[PET-OMAD-S (machine-learned potential)] HfNb₅C₄ in P-1, neutral C monovacancy (V(C)) (next to 1 Hf and 5 Nb), 30-atom simulation cell, with respect to the elemental phases: formation energy = 2.39 eV
[SevenNet-0 (machine-learned potential)] BaCa2La3Ge3Sn3 in C2: shear modulus (Hill average) = 14.23 GPa, Young's modulus (Hill average) = 38.49 GPa, highest zone-centre vibration of the computed cell = 140.0 cm⁻¹, energy of mixing from CaLaGeSn and BaLaGeSn in the Amm2 structure = 7.973 meV/atom, Poisson's ratio (Hill average) = 0.352, longitudinal speed of sound in a polycrystal = 3.370 km/s
[hybrid DFT (HSE06)] Cd₄S₃Se in P-4m2, neutral Cd monovacancy (V(Cd)) (next to 2 S and 2 Se), 32-atom simulation cell, with respect to the elemental phases (remark: doubtful: it includes the strain energy of another functional's geometry): formation energy = 4.68 eV
[DFT (r2SCAN)] ZrAuZn2 in F-43m, (110) surface, 9.1 Å film: work function = 4.40 eV